First-principles data

- GaFI2 + HI → GaI3 + HF (gas-phase protonolysis): ωB97X-D3(BJ) d(Ga–I) of the new bond in the first product 2.44 Å, Ga–I Mayer bond order in the first product (new bond) 1.18, Ga Hirshfeld charge (first product) 0.32 e, newly formed H–F bond distance in product 2 0.93 Å, Mayer bond order of the second product's new hydrogen–fluorine bond 0.97